Within r2SCAN meta-GGA, neutral Ti on the Pd site (TiPd) in tetragonal Ti₅Pd (P4/mmm) (supercell size: 24 atoms) is found to have an average DOS within approximately ±0.4 eV of the Fermi level of 1.409 states/eV per atom.
rhombohedral Ta₃V₃Rh₂ (R32) was studied in optB88-vdW (remark: doubtful: the average over energy may be far from the value at the Fermi level itself, and can even change the other way), where its average DOS within approximately ±0.4 eV of the Fermi level equals 0.939 states/eV per atom.
Within SOGGA, the (110) surface of MgMo4Ir5 (P4/mmm) (7.8 Å film) (remark: doubtful: it includes the strain energy of another functional's geometry) is found to have a surface energy σ of 3.38 J/m2.
PrZnSbO (P4/nmm) was studied in PET-OMat-S (machine-learned potential), where its V/N equals 21.3 Å³/atom.
A Nb-on-Ga substitution (NbGa) in hexagonal GaP (substitution level 1/18) was studied in HSE06 hybrid DFT (remark: doubtful: it includes the strain energy of another functional's geometry), where its ΔE_sub equals 1.54 eV.
Within GGA-PBEsol, a (112̄0) slab of rhombohedral MgHf₂C (R3m) (8.1 Å thick layer) is found to have a surface energy σ of 2.12 J/m2.
Within r2SCAN meta-GGA, rhombohedral Ga₆Al₂NP₇ (R3m) is found to have an a-axis lattice constant of 3.790 Å and a c-axis lattice parameter of 74.13 Å.
Within MACE-MPA-0 (machine-learned potential), a (112̄0) slab of trigonal YInSn (P3m1) (11.4 Å thick layer) is found to have a surface energy σ of 0.42 J/m2.
Within GGA-PBEsol, a neutral Cl interstitial in Na3LuCl6 (R-3) (30-atom cell, from the pure elements) (remark: doubtful: the cells may differ in a second way, such as a distortion that only some of them made, so their differences needn't come from the stated change) is found to have a formation enthalpy of 0.64 eV.
Within OFR2, a neutral C interstitial in ScPd5Te (P4/mmm) (28-atom cell, from the pure elements) is found to have a formation enthalpy of 2.81 eV.
Neutral Ga on the Se site (GaSe) (site 2 of 2) in monoclinic Y₄GaTeSe₂ (P2/m) (supercell size: 32 atoms) was studied in HSE03, where its average DOS within approximately ±0.4 eV of the Fermi level equals 0.319 states/eV per atom.
Within DFT-LDA, a neutral Sn self-interstitial (Snᵢ) in monoclinic Sn₂Ge₅C (Pm) (32-atom cell, μ_i = μ_i(pure element)) (remark: doubtful: it includes the strain energy of another functional's geometry) is found to have a formation enthalpy of 1.76 eV.